Formula  Space group  Theory  Result  expt.
monoclinic SrO<sub>2</sub>·8H<sub>2</sub>O  P2/c  r²SCAN  crystallographic density D<sub>x</sub> 1.99 g/cm³; decomposition energy ΔE<sub>d</sub> (compound minus competing phases) 37 meV/atom; cohesive energy E<sub>c</sub> 3.66 eV per atom  SrO2(H2O)8 (tetragonal, P4/mcc): density 1.95 g/cm³
TlNb2O5  Pnma  r²SCAN  crystallographic density D<sub>x</sub> 6.40 g/cm³; decomposition energy ΔE<sub>d</sub> (compound minus competing phases) 63 meV/atom; cohesive energy E<sub>c</sub> 6.11 eV per atom  -
cubic Ni9 Si16  Fm-3m  r²SCAN  crystallographic density D<sub>x</sub> 5.10 g/cm³; decomposition energy ΔE<sub>d</sub> (compound minus competing phases) 73 meV/atom; cohesive energy E<sub>c</sub> 4.96 eV per atom; density of states at the Fermi level 0.26 per eV per atom  -
tetragonal Ga1 N3 Ti3  P4/nmm  r²SCAN  crystallographic density D<sub>x</sub> 5.40 g/cm³; decomposition energy ΔE<sub>d</sub> (compound minus competing phases) 128 meV/atom; cohesive energy E<sub>c</sub> 6.00 eV per atom; density of states at the Fermi level 0.37 per eV per atom  -